Computed values

rhombohedral TaZrSiN [R3m] was studied in WC, where its theoretical energy band gap equals 0.00 eV. monoclinic ZrHfSe₄ [C2/m] (-3% uniaxial strain along [100], other dimensions held) was studied in PBE+D3(BJ), where its energy relative to the unstrained structure equals 3.857 meV atom⁻¹ and its applied uniaxial stress (σ > 0 for tension) equals -1.742 GPa. Ti2Ni2GeSi [Pmn21] was studied in LDA (remark: doubtful: the average over energy may be far from the value at the Fermi level itself, and can even change the other way), where its electronic density of states near the Fermi level (within about 0.4 eV) equals 0.575 states/eV per atom. Within PBEsol, trigonal MoZrCN [P3m1] is found to have a lowest zone-center optical phonon frequency (negative if imaginary) of 145.7 cm-1.